Simulation summary

Task: estimate the mBEEF result for Br6 Cd1 Cs1 Ga1 (P312, trigonal).
Answer: theoretical smallest direct gap 3.091 eV

Task: estimate the HSE06 hybrid DFT result for Co1 Hf1 Ni1 Si2 (I-4m2, tetragonal).
Answer: theoretical band gap 0.00 eV

Task: estimate the PBEsol+U result for Au3 Nb1 Se1 Te3 (R3m, rhombohedral).
Answer: mean electron mass 0.36 electron masses

Q: What does GGA-PBEsol give for MgY3O (Pm-3m) (remark: without LO-TO splitting)?
A: The top optical phonon is 370 cm⁻¹.

Q: What does SevenNet-0 (machine-learned potential) give for BeCd3SeTe3 (R3m)?
A: The energy of formation is -0.39 eV per atom.

Task: estimate the GGA-PBEsol result for Pt1 W1 Zr6 (I4/mmm, tetragonal) (cell parameters taken from Nb6WPt) (remark: without LO-TO splitting).
Answer: top optical phonon 243 cm⁻¹

Task: estimate the PET-MAD-S 1.6 (machine-learned potential) result for O6 Se1 Te1 (R32, rhombohedral) (2/2 superlattice).
Answer: volume 10.4 Å³ per atom

Task: estimate the HSE06 hybrid DFT result for ZrTiAu8 (P4/m).
Answer: theoretical band gap 0.00 eV

Q: What does Stillinger-Weber (force field) give for Zn5S2Se2Te (I-4m2)?
A: The volume is 22.9 Å³ per atom.

Q: What does r2SCAN meta-GGA give for Cs1 H2 K1 S2 (Pm, monoclinic) (-2% biaxial strain parallel to (100)) (remark: without LO-TO splitting)?
A: The top optical phonon is 2660 cm⁻¹.

Task: estimate the SevenNet-0 (machine-learned potential) result for ordered HgSe0.8Te0.2 (R3m, rhombohedral) (remark: without LO-TO splitting).
Answer: top optical phonon 158 cm⁻¹

Task: estimate the r2SCAN meta-GGA result for Al4 Ge2 La1 Ni1 (R-3m, rhombohedral).
Answer: lowest optical phonon at the zone centre (negative if imaginary) 84.23 cm⁻¹

Q: What does HSE06 hybrid DFT give for NiSn (P63/mmc)?
A: The lowest optical phonon at the zone centre (negative if imaginary) is 134.1 cm⁻¹.

Task: estimate the SevenNet-0 (machine-learned potential) result for CuInSiGeO6 (R3).
Answer: volume 10.0 Å³ per atom

Task: estimate the PET-OMat-S+D3(BJ) (machine-learned potential) result for HfSnS4 (Cm).
Answer: highest zone-centre vibration of the computed cell 356.9 cm⁻¹

Task: estimate the r2SCAN+D3(BJ)-ATM result for Ba2 Cu1 F1 O2 (R-3m, rhombohedral).
Answer: energy of formation -2.59 eV per atom